Ag2Se3 (R-3m) by r2SCAN+D3(BJ) → D(E) averaged from about 0.2 eV below to about 0.2 eV above EF 0.457 states/eV per atom
UV2 (Fd-3m) by DFT (PBEsol) → D(E) averaged from about 0.2 eV below to about 0.2 eV above EF 1.942 states/eV per atom
Fe4SnC2Se (P-6m2), on the lattice of V4SnC2Se by LAK → total magnetic moment per atom 1.1 Bohr magnetons per atom
Sc2In2Al3N7 (Cm) by GLLB-SC → computed Eg (direct) 3.913 eV
BaPdCuGa (R3m) by DFT (PBEsol) (remark: doubtful) → average band velocity magnitude at EF 4.731 10⁵ m/s
Cd4MgSe5 (I-4) by MACE-MPA-0 (machine-learned potential) → ΔEf -0.8 eV atom⁻¹
Mn3Cu2IrSi6 (C2/m) by DFT-LDA → D(E) averaged from about 0.4 eV below to about 0.4 eV above EF 0.540 states/eV per atom
Sc6TeSe4 (C2/m) by HISS → D(E) averaged from about 0.4 eV below to about 0.4 eV above EF 0.397 states/eV per atom